crystal, symmetry, case, theory, E_f(H_i⁺) at the VBM referenced to H2(g) [eV]
ordered Mg0.5Zn0.5O, #123, H(i), "r2SCAN, against HSE06's band edges", -0.14
Ca5La2Ti8O24, Pm, interstitial H, "r2SCAN, against HSE06's band edges", -2.84
orthorhombic strontium stannate, #62, H(i), "r2SCAN, against HSE06's band edges", -1.60
ScAl3C3, Pnma, interstitial H, "r2SCAN, against HSE06's band edges", 0.46
orthorhombic sodium tantalate, #62, H(i), "r2SCAN, against HSE06's band edges", -2.09
Cd3CaS4, #221, H(i), "r2SCAN, against HSE06's band edges", 0.24
HgLi2GeO4, #31, H(i), "r2SCAN, against HSE06's band edges", -1.74
perovskite calcium titanate, #62, H(i), "r2SCAN, against HSE06's band edges", -1.75
bixbyite indium oxide, -, H(i), "r2SCAN, against HSE06's band edges", -1.80
spinel cadmium orthosilicate, -, H(i), "r2SCAN, against HSE06's band edges", -1.43